First-principles data

When vacancy-compensated Yb-doped Pca2₁ HfO$_2$, Yb on 6.25% of cation sites and vacancies on 1.56% of O sites (stress-free, one quasi-random Hf30Yb2O63 cell, single domain, axis 1 the long one and 3 along the polarization as counted from fluorite) is calculated with r2SCAN (remark: not checked against measurements), the piezoelectric stress coefficient e$_{33}$ is -1.17 C/m2, the piezoelectric stress coefficient e$_{31}$ is -1.57 C/m2, the piezoelectric stress coefficient e$_{32}$ is -1.36 C/m2, the piezoelectric stress coefficient e$_{15}$ is -0.24 C/m2 and the piezoelectric stress coefficient e$_{24}$ is 0.60 C/m2.